{"formula": "HfZr₃V₂Re₆", "sg": "P3m1, #156", "xc": "SevenNet-l3i5 (machine-learned potential)", "volume [Å³/atom]": 17}
{"formula": "HfSeS", "sg": "P3m1", "case": "Al substituting for Hf (site 1 of 2), 1 in 8", "xc": "r2SCAN+D3(BJ)", "substitutional energy [eV]": 3.3}
{"formula": "YSc₄AlInN₇", "sg": "Cm, #8", "xc": "PBEsol", "E_form [eV/atom]": -1.5}
{"formula": "GeBi₂S₂Te₂", "sg": "R3m, #160", "case": "sheet, 1 monolayer", "xc": "rev-vdW-DF2", "remark": "doubtful", "electron affinity [eV]": 5.1}